Calculated properties

- bare Cu(111), reaction C6H5S* + H2O → PhSH + OH* at a full inhibitor layer of benzenethiol (bound by PhSH → C6H5S* + ½ H2; 5.4 per nm²), 1.48 nm² cell: r2SCAN+rVV10 Bader charge of the reacting S atom at the transition state -0.31 e, Bader charge of the reacting O atom at the transition state -1.16 e, Bader charge of the reacting H atom at the transition state 0.35 e
- bare Ru(0001), reaction CH3S* + H2O → MeSH + OH* at a full inhibitor layer of methanethiol (bound by MeSH → CH3S* + ½ H2; 6.3 per nm²), 1.57 nm² cell: r2SCAN+rVV10 Bader charge of the reacting S atom at the transition state -0.05 e, Bader charge of the reacting O atom at the transition state -1.12 e, Bader charge of the reacting H atom at the transition state 0.11 e
- amorphous Si$_3$N$_4$ with surface densities of 4.3 NH$_2$ and 4.3 NH per nm², reaction [C2H4S2]H* + Hf(NMe2)4 → [C2H4S2]Hf(NMe2)3* + HNMe2 (Hf(NMe2)4 = tetrakis(dimethylamido)hafnium) at a full inhibitor layer of 1,2-ethanedithiol (bound by ethanedithiol + NH2* → C2H5S2* + NH3; 3.4 per nm²), less one molecule per cell,, surface cell area 1.16 nm²: r2SCAN+rVV10 (remark: one patch of a glass that a learned potential made; the reference layer relaxed to a lower form; the slab has a lower form) Bader charge of the reacting S atom at the transition state -0.39 e, Bader charge of the reacting H atom at the transition state 0.23 e, Bader charge of the reacting Hf atom at the transition state 2.43 e, Bader charge of the reacting N atom at the transition state -1.23 e